DFT results

Formula	Case	Functional	Remark	Result
amorphous Ga-Zn-O with Ga:Zn = 1:1	O atom (bonded to 3 Ga; 3.74 Å from the defect) at an O vacancy (charge +2; the missing O was bonded to 2 Ga and 2 Zn; nearest metals Ga at 1.8 Å, Ga at 2.0 Å, Zn at 2.1 Å, Zn at 2.6 Å and Zn at 3.4 Å)	HSE06 on r²SCAN geometries	such values missed their lab check; a learned potential made the glass	quadrupole coupling C_Q of ¹⁷O 4.93 MHz
amorphous InGaZnO4 (cooled at 3 K/ps)	O atom (bonded to 2 In and 2 Zn; to 2 In and 1 Zn without the defect; 3.86 Å from the defect) at interstitial H (charge -1; as a hydroxyl; nearest metals Zn at 2.5 Å, In at 2.5 Å, Zn at 2.5 Å, In at 2.6 Å and Zn at 2.6 Å)	HSE06 on r²SCAN geometries	such values missed their lab check; a learned potential made the glass; it may ionize in a larger cell; metals trap two of the electrons, and in HSE06 such forms are almost never as stable as charge +1; includes a lasting rearrangement of the glass	quadrupole coupling C_Q of ¹⁷O -3.46 MHz
amorphous In-Zn-O with In:Zn = 2:1	O atom (bonded to 4 Zn; 3.02 Å from the defect) at interstitial H (charge -1; as a hydroxyl; nearest metals Zn at 2.3 Å, Zn at 2.4 Å, Zn at 2.7 Å, In at 2.7 Å and In at 3.0 Å)	HSE06 on r²SCAN geometries	such values missed their lab check; a learned potential made the glass; it may ionize in a larger cell; metals trap two of the electrons, and in HSE06 such forms are almost never as stable as charge +1	quadrupole coupling C_Q of ¹⁷O 2.08 MHz
amorphous In-Ga-O with In:Ga = 3:1	O atom (bonded to 3 In at 2.10 to 2.17 Å), quenched, defect-free, sample ID 7	r²SCAN with semicore states	such values missed their lab check; a learned potential made the glass	quadrupole coupling C_Q of ¹⁷O 4.87 MHz
amorphous In-Ga-O with In:Ga = 1:2	O atom (bonded to 3 Ga; 2.71 Å from the defect) at interstitial H (charge -1; as H on metal; nearest metals Ga at 1.6 Å, In at 2.5 Å, Ga at 2.7 Å, Ga at 2.8 Å and In at 3.5 Å)	r²SCAN	such values missed their lab check; a learned potential made the glass; usually not the lowest form at this charge; includes a lasting rearrangement of the glass	quadrupole coupling C_Q of ¹⁷O 5.12 MHz; field-gradient asymmetry η 0.51
amorphous In-Ga-Zn oxide (In:Ga:Zn = 3:1:2)	O atom (bonded to 1 In and 2 Ga; 3.58 Å from the defect) at an O vacancy holding one H (charge +1; as H on metal; the missing O was bonded to 1 In and 2 Zn; nearest metals Zn at 1.9 Å, Zn at 2.0 Å, In at 2.1 Å, In at 3.3 Å and Ga at 3.4 Å)	LAK on r²SCAN geometries	such values missed their lab check; a learned potential made the glass	quadrupole coupling C_Q of ¹⁷O 4.06 MHz
amorphous In-Ga-O with In:Ga = 2:1	O atom (bonded to 2 In and 1 Ga at 1.87 to 2.16 Å), quenched, defect-free, sample ID 4	r²SCAN with semicore states	such values missed their lab check; a learned potential made the glass	quadrupole coupling C_Q of ¹⁷O 2.13 MHz
amorphous indium gallium zinc oxide with an atomic ratio of In:Ga:Zn = 4:1:1	O atom (bonded to 3 In and 1 Ga; 2.87 Å from the defect) at an O vacancy (charge +2; the missing O was bonded to 3 In and 1 Ga; nearest metals Ga at 2.3 Å, In at 2.6 Å, In at 2.6 Å, In at 2.6 Å and Zn at 2.7 Å)	HSE06 on r²SCAN geometries	such values missed their lab check; a learned potential made the glass; the sign means little, as η is near 1	quadrupole coupling C_Q of ¹⁷O -1.63 MHz
amorphous Ga2O3	O atom (bonded to 3 Ga; 2.65 Å from the defect) at interstitial H (charge -1; as H on metal; nearest metals Ga at 1.6 Å, Ga at 2.5 Å, Ga at 3.0 Å, Ga at 3.2 Å and Ga at 3.3 Å)	LAK on r²SCAN geometries	such values missed their lab check; a learned potential made the glass; usually not the lowest form at this charge; includes a lasting rearrangement of the glass	quadrupole coupling C_Q of ¹⁷O 4.74 MHz
amorphous indium gallium zinc oxide with an atomic ratio of In:Ga:Zn = 3:2:1	O atom (bonded to 1 Ga and 2 Zn; to 1 In, 1 Ga and 2 Zn without the defect; 2.84 Å from the defect) at an O vacancy holding one H (charge -1; as H on metal; the missing O was bonded to 1 In, 1 Ga and 2 Zn; nearest metals Ga at 1.8 Å, Zn at 2.1 Å, In at 2.4 Å, Zn at 2.7 Å and Ga at 3.2 Å)	LAK on r²SCAN geometries	such values missed their lab check; a learned potential made the glass; it may ionize in a larger cell; metals trap two of the electrons, and in HSE06 such forms are almost never as stable as charge +1	quadrupole coupling C_Q of ¹⁷O 2.44 MHz
amorphous indium gallium zinc oxide with an atomic ratio of In:Ga:Zn = 1:2:1	O atom (bonded to 3 Ga at 1.81 to 2.01 Å), quenched, defect-free, sample ID 5	r²SCAN with semicore states	such values missed their lab check; a learned potential made the glass	quadrupole coupling C_Q of ¹⁷O 5.37 MHz
amorphous Ga-Zn-O with Ga:Zn = 2:1	O atom (bonded to 2 Ga and 2 Zn; to 1 Ga and 2 Zn without the defect; 2.75 Å from the defect) at interstitial H (charge -1; as H on metal; nearest metals Ga at 1.6 Å, Zn at 1.8 Å, Ga at 3.0 Å, Ga at 3.1 Å and Ga at 3.2 Å)	LAK on r²SCAN geometries	such values missed their lab check; a learned potential made the glass; usually not the lowest form at this charge; includes a lasting rearrangement of the glass; the sign means little, as η is near 1	quadrupole coupling C_Q of ¹⁷O 2.16 MHz
amorphous indium gallium zinc oxide with an atomic ratio of In:Ga:Zn = 2:1:2	O atom (bonded to 2 Ga and 2 Zn at 1.91 to 2.25 Å), quenched, defect-free, sample ID 6	LAK on r²SCAN geometries	such values missed their lab check; a learned potential made the glass; the sign means little, as η is near 1	quadrupole coupling C_Q of ¹⁷O 2.98 MHz
amorphous Ga-Zn-O with Ga:Zn = 1:2	O atom (bonded to 2 Ga and 2 Zn at 1.84 to 2.11 Å), quenched, defect-free, sample ID 5	r²SCAN with semicore states	such values missed their lab check; a learned potential made the glass	quadrupole coupling C_Q of ¹⁷O 2.01 MHz
amorphous In-Zn-O with In:Zn = 1:3	O atom (bonded to 4 Zn; 2.85 Å from the defect) at interstitial H (charge +1; as a hydroxyl; nearest metals Zn at 2.3 Å, In at 2.5 Å, In at 2.5 Å, In at 2.7 Å and In at 2.8 Å)	LAK on r²SCAN geometries	such values missed their lab check; a learned potential made the glass	quadrupole coupling C_Q of ¹⁷O -1.43 MHz
amorphous indium gallium zinc oxide with an atomic ratio of In:Ga:Zn = 3:1:1	O atom (bonded to 3 In and 1 Zn; 3.44 Å from the defect) at interstitial H (charge +1; as a hydroxyl; nearest metals In at 2.5 Å, Ga at 2.6 Å, In at 2.7 Å, In at 2.7 Å and In at 2.7 Å)	LAK on r²SCAN geometries	such values missed their lab check; a learned potential made the glass	quadrupole coupling C_Q of ¹⁷O 1.78 MHz